N12 gives CdHgSeTe (space group Pm) (under uniaxial strain of -1.6% in the [001] direction) (remark: without LO-TO splitting) a top zone-centre optical mode of 169 cm⁻¹. DFT-PBEsol gives the Ni-Sn compound Ni$_3$Sn$_4$ (space group C2/m) (remark: without LO-TO splitting) a top zone-centre optical mode of 247 cm⁻¹.